Q: What does HSE06 give for a (110)-oriented Sc5Pt4Sn surface (P4/mmm, #123) (d_slab = 9.2 Å)?
A: The E_vac − EF is 3.67 eV.

Q: What does r²SCAN give for the (001) surface of MgRh4Se8 (F-43m) (15.6 Å film)?
A: The E_vac − EF is 5.58 eV.

Task: estimate the PBEsol result for the (101) surface of SrCa2Au3 (P4/mmm) (13.8 Å film).
Answer: E_vac − EF 3.17 eV

Task: estimate the r2SCAN+SOC result for the (001) surface of PoSe3 (Im-3m) (17.6 Å film) (remark: doubtful).
Answer: E_vac − EF 5.18 eV

Q: What does LDA give for the (001) surface of Au8In2Ge (Immm) (11.8 Å film)?
A: The E_vac − EF is 4.57 eV.

Task: estimate the PBEsol result for a (11-20)-oriented Ba2PdGe surface (R3m, #160) (d_slab = 9.0 Å).
Answer: E_vac − EF 2.69 eV

Task: estimate the r²SCAN result for a (11-20) film of CoPt2Ni2Si4 (about 8 Å thick, with Mo for the outermost Co).
Answer: E_vac − EF 4.88 eV

Q: What does LDA give for a (100)-oriented Y4ScAs5 surface (I4/m, #87) (d_slab = 9.0 Å)?
A: The E_vac − EF is 4.27 eV.

Q: What does MGGAC give for a (10-11)-oriented MgZr2 surface (C2/m, #12) (d_slab = 13.7 Å)?
A: The E_vac − EF is 3.80 eV.

Task: estimate the r²SCAN result for a (110)-oriented TiRu3P2 surface (Pmc2_1, #26) (d_slab = 9.8 Å).
Answer: E_vac − EF 4.13 eV

Task: estimate the rev-vdW-DF2 result for a (100)-oriented Ba2Ca2SbBiS surface (I4mm, #107) (d_slab = 13.0 Å).
Answer: E_vac − EF 2.97 eV

Q: What does PBEsol give for the (110) surface of DyPd2In (Fm-3m) (4.7 Å film)?
A: The E_vac − EF is 3.26 eV.